Calculated properties

Task: estimate the DFT (PBEsol) result for a neutral tungsten vacancy (next to 1 Ge and 9 Si) in W₃GeSi₅ (Fmm2) (27 atoms per supercell, pure elements as reference).
Answer: formation enthalpy 3.2 eV